Simulation summary

At the DFT (r2SCAN) level, PbSn4MgSe6 (P2/m) shows a formation energy per atom of -0.6 eV per atom.

At the MS0 level, Cu2AgSb (P4/mmm) shows a formation energy per atom of 0.1 eV per atom.

According to PET-MAD-S 1.6+D3(BJ) (machine-learned potential), ordered Bi2Se0.5S0.5Te2 (C2/m) (C2/m order with 67% unlike pairs) has a formation energy per atom of -0.3 eV per atom.

At the DFT (r2SCAN) level, Mg3HgZn3S7 (R3m) shows a formation energy per atom of -1.1 eV per atom.

At the MACE-MPA-0 (machine-learned potential) level, ordered Sn0.5Si0.5O2 (R3m) shows a formation energy per atom of -2.2 eV per atom.

According to mBEEF, YTiAu6 (Pmm2) (remark: doubtful: it includes the strain energy of another functional's geometry) has a formation energy per atom of -0.6 eV per atom.

At the OFR2 level, PbZnSbF (P4/nmm) (remark: doubtful: it includes the strain energy of another functional's geometry) shows a formation energy per atom of -0.9 eV per atom.

According to vdW-DF3-opt1, BiHfZr2N4 (P2/m) has a formation energy per atom of -1.2 eV per atom.

At the hybrid DFT (HSE06) level, MgIr2Ge2 (Pmmn) (remark: doubtful: it includes the strain energy of another functional's geometry) shows a formation energy per atom of -0.5 eV per atom.

According to DFT (r2SCAN), Mg2ZrAg (I4/mmm) has a formation energy per atom of 0.0 eV per atom.

At the rev-vdW-DF2 level, ordered AlSe0.75S0.25 (P3m1) shows a formation energy per atom of -0.8 eV per atom.

According to DFT (r2SCAN), W2Ru7Ir (P3m1) has a formation energy per atom of 0.0 eV per atom.